Computed values

In₂Te (space group C2/m), under biaxial strain of -3% in the (001) plane
functional: r2SCAN
remark: doubtful
energy relative to the unstrained structure: 13.09 meV/atom
average in-plane stress (tensile positive): -1.520 GPa

Mg₃TiRh₄ (space group P4/mmm)
functional: r2SCAN
lowest q = 0 optical phonon frequency ν_opt (minus sign if imaginary): 126.5 1/cm